Computed values

formula  symmetry  system  functional  remark  result
Sr₂GeO₄ (0 1 0) surface  P2₁/m  slab thickness = 14.6 Å  PBEsol  -  E_vac − E_VBM 5.89 eV
L12 CrPt₃  -  cadmium dopant on a platinum site (CdPt), substitution level 1/24  HISS  -  density of states within about 0.4 eV of the Fermi energy 0.426 states/eV per atom; degree of spin polarisation around EF 6.35 %; net spin magnetisation per cell 33.17 μB; largest on-site spin moment 3.477 μB
Mg5Rh6Bi  Cmmm  -  PET-OMAD-S (machine-learned potential)  without LO-TO splitting  highest optical phonon frequency at Γ 325 cm^-1
Ca₂PtO₄ (1 0 0) surface  Pbam  slab thickness = 8.6 Å  SCAN+rVV10  doubtful: it includes the strain energy of another functional's geometry  E_surf 2.23 J m-2